DFT results

Q: What does DFT-PBEsol give for CdPbBr6 (cadmium lead bromide) (No. 148)?
A: The lowest zone-centre optic mode frequency (negative when imaginary) is 20.92 1/cm.

Q: What does HISS give for Ba2IrZnN (barium iridium zinc nitride) (No. 123) (+1% uniaxial strain along [110])?
A: The lowest zone-centre optic mode frequency (negative when imaginary) is 30.80 1/cm.

Q: What does DFT-HSE06 give for SrCoS2O8 (No. 12)?
A: The lowest zone-centre optic mode frequency (negative when imaginary) is -77.77 1/cm.

Q: What does DFT-r2SCAN give for ordered CsLiCdSe1.5S0.5 (No. 5)?
A: The lowest zone-centre optic mode frequency (negative when imaginary) is 46.08 1/cm, the mean clamped-ion dielectric constant is 4.526 and the mean long-wavelength refractive index is 2.127.

Task: estimate the MACE-MPA-0 (machine-learned potential) result for Nb2PtSi2 (niobium platinum silicide) (No. 71).
Answer: lowest zone-centre optic mode frequency (negative when imaginary) 98.75 1/cm

Task: estimate the DFT-r2SCAN result for Cs2Cd2SSe2 (No. 12) (-1% biaxial strain in the (100) plane).
Answer: lowest zone-centre optic mode frequency (negative when imaginary) 31.28 1/cm

Q: What does DFT-PBEsol give for Ba4PoTe3 (No. 221) (+0.8% biaxial strain in the (001) plane)?
A: The lowest zone-centre optic mode frequency (negative when imaginary) is 35.98 1/cm, the mean clamped-ion dielectric constant is 6.399 and the mean long-wavelength refractive index is 2.530.

Q: What does DFT-r2SCAN give for BaLuO6Br (No. 149) (at 3 GPa)?
A: The lowest zone-centre optic mode frequency (negative when imaginary) is -38.61 1/cm, the mean clamped-ion dielectric constant is 3.606 and the mean long-wavelength refractive index is 1.899.